Computed values

[RPBE//rev-vdW-DF2] dissociation of adsorbed CH3CCH into adsorbed CH3CC and H on Ru(0001): activation barrier from the adsorbed reactant = 0.66 eV, energy of the transition state relative to the gas-phase reactant = -1.45 eV
[optB88-vdW//rev-vdW-DF2] SiH4(ads) → SiH3(ads) + H(ads) on Mo(110) at a F precoverage of 7.1 nm⁻², 1.12 nm² cell (remark: the same calculation in rev-vdW-DF2 missed its lab check on clean surfaces' barriers; the layer rearranges into a higher form than its reference, and a lower one may exist; an adsorbed state may be short-lived; it may split as it lands): activation barrier from the adsorbed reactant = 0.02 eV